Computed values

Crystal & Symmetry & Theory & Unit-cell parameter a [Å] & Lattice parameter c [Å] & Density ρ [g/cm^3] & Average nearest-neighbor distance ⟨d_NN⟩ [Å] & Minimum distance between any two atoms [Å] \\
\hline
Ta2WB2 & No. 127 & r2SCAN & 6.095 & 3.274 & 15.49 & 2.232 & 1.913 \\